Calculations on MoRu2Cu (space group I4/mmm) with MACE-MPA-0 (machine-learned potential) yield a cell volume per atom of 13.8 Å3/atom.